{"formula": "Ca2PbSnO6", "case": "(010)-oriented film, thickness t ≈ 12 Å (ordered-cell indices)", "xc": "PBEsol", "E_vac − E_CBM [eV]": 5.23}
{"formula": "FrLi2As", "case": "(010) film, about 14 Å thick (on the ordered crystal's own axes), with Ag for the outermost Li", "xc": "HSEsol", "E_vac − E_CBM [eV]": 2.32}
{"formula": "Ba2AuP", "sg": "Fm-3m", "case": "(110) surface, 16.5 Å film", "xc": "LDA", "E_vac − E_CBM [eV]": 2.90}
{"formula": "Rb2PdCl3I", "sg": "Amm2", "case": "(110) surface, 4.1 Å film", "xc": "r2SCAN+rVV10", "E_vac − E_CBM [eV]": 3.76}
{"formula": "RbCl3(100)", "sg": "P-1", "case": "22.0 Å thick film", "xc": "HSE12s", "remark": "doubtful: the run may have ended in a false, metastable or unconverged electronic or spin state", "E_vac − E_CBM [eV]": 4.23}
{"formula": "BaNCOI(001)", "sg": "Pnma", "case": "11.8 Å thick film", "xc": "HSE12s", "E_vac − E_CBM [eV]": 1.47}
{"formula": "Zn3SSeTe(100)", "sg": "Imm2", "case": "6.1 Å thick film", "xc": "HSE06@PBE", "E_vac − E_CBM [eV]": 3.43}
{"formula": "YFeF6(001)", "sg": "Fm-3m", "case": "4.1 Å thick film", "xc": "HISS", "E_vac − E_CBM [eV]": 3.92}
{"formula": "TeAsI", "sg": "P21/m", "case": "2D sheet, 2L", "xc": "rVV10", "E_vac − E_CBM [eV]": 4.57}
{"formula": "BaAgSbSe3(010)", "sg": "P21/m", "case": "10.6 Å thick film", "xc": "HLE17", "E_vac − E_CBM [eV]": 4.37}
{"formula": "Sr5Se4Te", "sg": "I4/m", "case": "(100) surface, 5.0 Å film", "xc": "HSE06", "E_vac − E_CBM [eV]": 1.81}
{"formula": "Na2PdH6(111)", "sg": "Fm-3m", "case": "8.3 Å thick film", "xc": "HSE06", "E_vac − E_CBM [eV]": 2.07}